Computed values

Crystal & Space group & System & Theory & Nearest-neighbor Au-Ga distance (charge state +1) [Å] & Nearest-neighbor Au-As distance (charge state -1) [Å] \\
\hline
zinc-blende GaAs & F-43m & interstitial Au & DD-RSH-CAM & 2.52 & 2.39 \\